Calculated properties

cubic VCsBr6 (No. 216) by PET-OMat-S (machine-learned potential) => atomic volume 40.7 Å³ per atom
La2NiCu (P21/m) by SevenNet-0 (machine-learned potential) (remark: doubtful: it relaxed to a cell whose proportions differ from the given one's by over 8%) => atomic volume 24.0 Å³ per atom
trigonal Bi2PrZn3 (No. 164) by PBEsol => atomic volume 22.4 Å³ per atom
rhombohedral Ga5Ni2RhRu2 (No. 166) by PET-OMat-S (machine-learned potential) => atomic volume 13.4 Å³ per atom